Calculated properties

formula, case, method, remark, "ΔΦBn (top interface, vs. stoichiometric interface) [eV]"
short-circuited Pt(111)/wurtzite Al0.67Sc0.33N(0001)/Pt(111) capacitor, "8 cation planes thick, ordered alloy with zigzag chains of the rarer cation, fcc Pt strained to fit the film, single domain, with In in place of all the outermost cations at its top interface, polarized toward the top interface", PBEsol on r²SCAN+rVV10 geometries, "not checked against measurements; a band edge is near the Fermi level in r2SCAN+rVV10, so carriers may spill into the film", 1.00